Computed values

r2SCAN meta-GGA run on trigonal LaAuSbH (P3m1, No. 156) finished: atomic volume = 21 Å^3/atom
DFT-LDA run on Ba2YAlO5 (Imma), on the lattice of Ba2InAlO5 finished: calculated band-gap energy = 2.9 eV
PET-OMat-S (machine-learned potential) run on Hf3NbC2N2 (Cmmm) finished: VRH shear modulus G = 170.5 GPa, VRH Young's modulus = 418.2 GPa, polycrystalline Poisson's ratio ν (Hill average) = 0.226, speed of sound (longitudinal, polycrystalline) = 6.367 km/s, aggregate shear-wave velocity VS = 3.788 km/s, Debye temperature (elastic) = 547.2 K
DFT (PBEsol) run on tetragonal Au₂CdSiTe₄ (I-42m, No. 121) finished: atomic volume = 30 Å^3/atom
DFT (PBEsol) run on monoclinic LuNbS₂O₂ (C2, No. 5) finished: me* = 0.82 mₑ
r²SCAN+rVV10 run on tetragonal Cd₂GeTe₄ (I-4, No. 82), on the lattice of Hg2GeTe4 finished: calculated direct gap Eg,dir = 0.916 eV
PET-OMAD-S (machine-learned potential) run on tetragonal ordered Ga₀.₂Al₀.₈As (I-4m2, No. 119) finished: VRH shear modulus G = 36.59 GPa, VRH Young's modulus = 92.79 GPa, polycrystalline Poisson's ratio ν (Hill average) = 0.268, Vickers hardness HV from an empirical formula = 5.525 GPa, speed of sound (longitudinal, polycrystalline) = 5.365 km/s, aggregate shear-wave velocity VS = 3.021 km/s
DD-r²SCANH run on trigonal Ca₃HgZn₂Te₆ (P3m1, No. 156) finished: calculated band-gap energy = 1.7 eV
rVV10 run on trigonal NbPt₃S₈ (P-3m1, No. 164) finished: formation energy per atom = -0.5 eV per atom
r2SCAN meta-GGA run on monoclinic Sc₃AsS₂Se₄ (Cm, No. 8), +2.25% uniaxial strain along [010] finished: calculated band-gap energy = 1.1 eV
HSE06 hybrid DFT run on tetragonal ordered In₀.₇₅Al₀.₂₅Bi (P-4m2, No. 115) finished: calculated band-gap energy = 0.0 eV
DFT (PBEsol) run on tetragonal TaIr₂Ga (I4/mmm, No. 139) finished: minimum optical phonon frequency ω_min at the Γ point (imaginary modes negative) = 110.8 cm^-1
MS2 run on orthorhombic Li₂TiSe₃ (Imm2, No. 44) finished: formation energy per atom = -1.2 eV per atom
r2SCAN meta-GGA run on orthorhombic MnFe₂ (Cmcm, No. 63), -1.2% biaxial strain in the (100) plane (remark: without LO-TO splitting) finished: highest-frequency Γ mode without LO–TO splitting = 332 cm^-1
SevenNet-0 (machine-learned potential) run on Gd3RbNa2S6 (C2/m) finished: minimum optical phonon frequency ω_min at the Γ point (imaginary modes negative) = 66.12 cm^-1
r2SCAN meta-GGA run on Ag2CdGeTe4 (I-4) finished: minimum optical phonon frequency ω_min at the Γ point (imaginary modes negative) = 24.44 cm^-1, isotropic average of the lattice thermal conductivity tensor at 300 K = 1.244 W/(m K), lattice thermal conductivity κ⊥ (normal to c) at 300 K = 1.247 W/(m K), lattice thermal conductivity κL along c at 300 K = 1.239 W/(m K), mean κ_lat of the monoisotopic crystal at T = 300 K = 1.251 W/(m K)
Stillinger-Weber (force field) run on CdHgZnSe3 (Pmm2) finished: VRH shear modulus G = 25.33 GPa, VRH Young's modulus = 66.11 GPa, polycrystalline Poisson's ratio ν (Hill average) = 0.305, speed of sound (longitudinal, polycrystalline) = 3.718 km/s, aggregate shear-wave velocity VS = 1.970 km/s, Debye temperature (elastic) = 221.0 K
RPA@r²SCAN run on hexagonal Ti₂S (P6₃/mmc, No. 194) finished: formation energy per atom = -1.1 eV per atom
HSE06 hybrid DFT run on SrMgAu2Ga2 (P-3m1) finished: calculated band-gap energy = 0.0 eV
HSE12s run on rhombohedral NaBiSe₂ (R-3m, No. 166) finished: calculated band-gap energy = 1.7 eV
r²SCAN+SOC run on monoclinic ordered AgInS₁.₅Se₀.₅ (C2, No. 5) finished: formation energy per atom = -0.6 eV per atom
r2SCAN meta-GGA run on Mg2CdZn2Se5 (R3m), on the lattice of Mg2CdZn2S5 (remark: without LO-TO splitting) finished: highest-frequency Γ mode without LO–TO splitting = 391 cm^-1
SG4 run on trigonal In₅AlAs₂Sb₄ (P3m1, No. 156) finished: atomic volume = 31 Å^3/atom
MS-B86bl run on Al2NP (Pmn21) (remark: doubtful) finished: mh* (harmonic average over directions) = 0.406 mₑ